First-principles data

Formula  Symmetry  Case  Method  Remark  Quadrupole coupling eQVzz/h of ⁹⁹Tc [MHz]  Asymmetry parameter of the electric-field-gradient (EFG) tensor
InGaZnO4 (indium gallium zinc oxide)  P2/m, monoclinic  substitutional Tc impurity at the Ga site, Ga and Zn ordered in rows, charge +3, spin 1/2, about Cs symmetry, nucleus: Tc with 5 O at 1.76 to 2.11 Å, part of the defect and with the most spin  HSE  not checked against measurements  37.4  0.61